At the r²SCAN level, the recoil ejection of SiI from the surface of Si(111) with one Si-H bond per outermost atom, of which 7.8 per nm² are converted to Si-I (SiI recoiling as a unit along the outward normal, bound to the surface by 3 Si–Si bonds, its Si initially 2.45 Å below the uppermost atom, 1.15 nm² supercell at 0 K) (remark: on a coarse k-mesh that may miss the band edges) shows a computed electronic band gap of the surface slab before the recoil impulse of 0.83 eV.
At the r²SCAN level, the Be-Si pair (Be(Ga)–Si(Ga)) in GaAs (gallium(III) arsenide) (most favourable atomic arrangement for each defect charge) shows a lowest eigenvalue of the elastic dipole tensor in charge state 0 (positive for lattice expansion) of -7.1 eV, a median of the three elastic dipole tensor eigenvalues for the defect with charge 0 (positive when the crystal tends to expand) of -7.1 eV and a largest principal value of the elastic dipole tensor in charge state 0 (positive for lattice expansion) of -7.0 eV.
According to r²SCAN, the In-Cu pair (In(Hf)–Cu(i)) in m-hafnium dioxide (most favourable atomic arrangement for each defect charge) (remark: not checked against measurements) has a V_rel (q = 0) of 8.4 Å3, a biaxial strain coefficient of the formation energy, (001) plane, tensile strain positive, charge state q = 0 of -150 meV/% and a dE_f/dε (uniaxial stress ∥ [100], tensile ε > 0, q = 0) of -58 meV/%.
At the r²SCAN on r²SCAN+rVV10 geometries level, a C atom (in C11H10Co2O5; bonded to O and Co, and to Cu of the surface; C-O 1.17 Å, C-Co 1.84 Å, C-surface Cu 2.05 Å; one of 2 alike) of the adsorbed product of the step CCTBA → CO* + C11H10Co2O5* (CCTBA dissociates at its Co-C bond) on Cu(111) (clean surface) (adsorbate coverage of 1.14 per nm²) (remark: the product may have lower forms) shows a ground-state Bader charge of C of 0.82 e, a net Bader charge of the core-ionized carbon atom, core-hole charge included of 0.15 e, an increase in the adsorbate's Bader electron population with the core hole (an overestimate of the charge transfer) of 1.00 and a spread of initial-state C 1s binding-energy shifts over like sites (maximum minus minimum) of 0.08 eV.